{"compound": "an N vacancy with added 2 H near the interface of Al2SiO5 on GaN(0001)", "system": "1.5 Å into the GaN from interface 1, the Ga face, (0001), of GaN against Al2SiO5", "method": "HSE06", "remark": "one site in one model; the passivant doesn't stay bonded at the defect; the defect moves or rebonds away from this site; this method missed its lab check", "isotropic HFCC (69Ga) of the atom with the largest spin population, charge state +4 [MHz]": 4955.0}
{"compound": "As-vacancy defect close to the HfO2-on-GaAs(001) interface (GaAs termination: Ga)", "system": "GaAs side of interface 1 (upper cation-terminated (001) face, against HfO2), 7.6 Å deep, coordinated by 4 Ga", "method": "HSE06", "remark": "one site in one model; this method missed its lab check", "isotropic HFCC (69Ga) of the atom with the largest spin population, charge state -2 [MHz]": 980.2}
{"compound": "O on N's site with added H near the interface of pseudomorphic Al0.25Ga0.75N on GaN(0001)", "system": "3.4 Å into the Al0.25Ga0.75N from interface 1, the Ga face, (0001), of GaN against Al0.25Ga0.75N", "method": "HSE06", "remark": "one site in one model; this method missed its lab check", "isotropic HFCC (69Ga) of the atom with the largest spin population, charge state +1 [MHz]": 1340.4}